{"formula": "cubic Ag(111) deposited on trigonal CaMg2N2(0001)", "xc": "r2SCAN+rVV10", "remark": "this method failed a lab check: work of separation", "ideal work of separation [J/m²]": 1.06}
{"formula": "cubic Fe4N(100) deposited on orthorhombic SrRuO3(010)", "xc": "r2SCAN+rVV10", "ideal work of separation [J/m²]": 4.56, "smallest cross-interface atomic separation [angstrom]": 1.80, "ΔΦ (Fe4N relative to SrRuO3) [eV]": -0.62}
{"formula": "YF3(010) (β-YF3 structure) covered by CuAu(101)", "xc": "r2SCAN+rVV10", "remark": "this method failed a lab check: a work of adhesion's change between two substrates", "ideal work of separation [J/m²]": 0.42, "adhesion work (no more than twice the surface energy of the metal) [J/m²]": 0.42, "Young's contact angle [degrees]": 134}
{"formula": "tetragonal MgGeAs2(110) deposited on tetragonal MgGeP2(110)", "xc": "r2SCAN+rVV10", "work of separation W_sep [J/m²]": 1.72, "min. cross-interface atomic distance [angstrom]": 2.32, "interface dipole [eV]": -0.04}
{"formula": "orthorhombic GeAsSe(001) deposited on orthorhombic ScAlN2(010) [wurtzite (10-10)]", "xc": "r2SCAN+rVV10", "ideal work of separation [J/m²]": 0.88, "smallest cross-interface atomic separation [angstrom]": 1.92, "interface dipole [eV]": 1.83}
{"formula": "orthorhombic Sb2Se3(100) deposited on tetragonal Ga2AsP(100) [zincblende (110)]", "xc": "r2SCAN+rVV10", "ideal work of separation [J/m²]": 0.39, "smallest cross-interface atomic separation [angstrom]": 2.61, "interface dipole [eV]": -0.65}
{"formula": "Al-terminated V2AlC(0001) (211 MAX structure) covered by Sc(0001)", "xc": "r2SCAN+rVV10", "remark": "this method failed its lab check", "ideal work of separation [J/m²]": 3.23, "adhesion work (no more than twice the surface energy of the metal) [J/m²]": 3.00, "Young's contact angle [degrees]": 0}
{"formula": "Tl(0001) on ZnWO4(010) (wolframite structure)", "xc": "r2SCAN+rVV10", "remark": "this method failed a lab check: a work of adhesion's change between two substrates", "ideal work of separation [J/m²]": 0.49, "adhesion work (no more than twice the surface energy of the metal) [J/m²]": 0.49, "Young's contact angle [degrees]": 88}
{"formula": "hexagonal Er(10-10) deposited on cubic Si(100)", "xc": "r2SCAN+rVV10", "remark": "this method failed a lab check: work of separation", "ideal work of separation [J/m²]": 2.93}
{"formula": "cubic SrF2(110) deposited on monoclinic Ga2O3(100)", "xc": "r2SCAN+rVV10", "ideal work of separation [J/m²]": 0.73, "smallest cross-interface atomic separation [angstrom]": 1.95, "interface dipole [eV]": -1.56}
{"formula": "bilayer of CuSe2Br", "xc": "r2SCAN+rVV10", "W_sep [J/m²]": 0.27, "tangential stiffness [GPa/nm]": 20.1, "interlayer distance between facing atomic planes [angstrom]": 2.304}
{"formula": "rhombohedral SnSb2Te4(0001) deposited on orthorhombic GeS(100)", "xc": "r2SCAN+rVV10", "ideal work of separation [J/m²]": 0.33, "smallest cross-interface atomic separation [angstrom]": 3.63, "interface dipole [eV]": -0.02}